r2SCAN meta-GGA predicts that PdRhLa2Ge4 [Amm2, no. 38] has an absorption of a small sphere in water (400 to 700 nm) of 18 μm²/μm³ and an absorption of a small sphere in water (700 to 1350 nm) of 7.2 μm²/μm³.

r2SCAN meta-GGA gives In3Sr [P6_3/mmc, no. 194] an absorption of a small sphere in water (400 to 700 nm) of 16 μm²/μm³ and an absorption of a small sphere in water (700 to 1350 nm) of 3.4 μm²/μm³.

r2SCAN meta-GGA gives Zn4TiY [F-43m, no. 216] an absorption of a small sphere in water (400 to 700 nm) of 18 μm²/μm³ and an absorption of a small sphere in water (700 to 1350 nm) of 5.5 μm²/μm³.

r2SCAN meta-GGA gives yttrium diselenide (YSe2) [P4/nmm, no. 129] an absorption of a small sphere in water (400 to 700 nm) of 23 μm²/μm³ and an absorption of a small sphere in water (700 to 1350 nm) of 4.6 μm²/μm³.

r²SCAN+rVV10 predicts that Y4GeAsTe2 [P2/m] has an absorption of a small sphere in water (400 to 700 nm) of 12 μm²/μm³ and an absorption of a small sphere in water (700 to 1350 nm) of 6.2 μm²/μm³.

r2SCAN meta-GGA gives strontium (Sr) [P6_3/mmc, no. 194] an absorption of a small sphere in water (400 to 700 nm) of 69 μm²/μm³ and an absorption of a small sphere in water (700 to 1350 nm) of 8.7 μm²/μm³.

r²SCAN+rVV10 predicts that Bi3Te [Pmmn, no. 59] has an absorption of a small sphere in water (400 to 700 nm) of 4.2 μm²/μm³ and an absorption of a small sphere in water (700 to 1350 nm) of 0.84 μm²/μm³.

r2SCAN meta-GGA gives WVTi [Imma, no. 74] an absorption of a small sphere in water (400 to 700 nm) of 10 μm²/μm³ and an absorption of a small sphere in water (700 to 1350 nm) of 3.4 μm²/μm³.

r2SCAN meta-GGA gives TiVC [Pnma] an absorption of a small sphere in water (400 to 700 nm) of 12 μm²/μm³ and an absorption of a small sphere in water (700 to 1350 nm) of 5.1 μm²/μm³.

r2SCAN meta-GGA predicts that AuRh4Y5 [P4/mmm, no. 123] has an absorption of a small sphere in water (400 to 700 nm) of 25 μm²/μm³ and an absorption of a small sphere in water (700 to 1350 nm) of 5.8 μm²/μm³.

r²SCAN+rVV10 gives CrS2 [P-3m1] an absorption of a small sphere in water (400 to 700 nm) of 13 μm²/μm³ and an absorption of a small sphere in water (700 to 1350 nm) of 13 μm²/μm³.

r2SCAN meta-GGA predicts that In4AuMg5 [P4/mmm, no. 123] has an absorption of a small sphere in water (400 to 700 nm) of 7.2 μm²/μm³ and an absorption of a small sphere in water (700 to 1350 nm) of 1.5 μm²/μm³.